Simulation summary

Formula  Symmetry  Case  Functional  Result
(100) MgTaRh₂ surface  I4/mmm  8.4 Å thick  r2SCAN  mean distance to the nearest neighbour 2.638 Å; distance between the film's outermost nuclei 7.236 Å; shortest distance between two atoms 2.587 Å
YRuO3  Pnma  (100) surface, 5.8 Å film  r2SCAN  mean distance to the nearest neighbour 2.022 Å; distance between the film's outermost nuclei 4.938 Å; shortest distance between two atoms 1.938 Å
Cu₂SnBr₆  R3̄  nanosheet, N = 3 layers  HSE06+D3  mean distance to the nearest neighbour 2.410 Å; height between the outermost atoms 16.16 Å; mean spacing of the layers 6.517 Å
IrPtSn4  P4/mmm  (101) surface, 11.1 Å film  r2SCAN  mean distance to the nearest neighbour 2.738 Å; distance between the film's outermost nuclei 9.252 Å; shortest distance between two atoms 2.682 Å